Computed values

GaMn6CrN2 [P4/mmm]
functional: DFT-r2SCAN
density of states at the Fermi level: 0.32 per eV per atom